HSE06 predicts that mercury indium bismuth selenide (HgInBiSe) (space group R3m, rhombohedral) (remark: doubtful: it includes the strain energy of another functional's geometry) has a formation energy of -0.19 eV per atom.
PBEsol predicts that BaScAgTe2Se (space group Cmcm) has a formation energy of -1.26 eV per atom.